First-principles data

chalcopyrite CuAlTe2 was studied in HSE06 with spin-orbit coupling, where its CBM spin splitting (HSE06) equals 23 meV, its HSE06 VBM valley splitting equals 0.000 meV and its HSE06+SOC band gap indirectness (E_dir − Eg) equals 0.02 eV.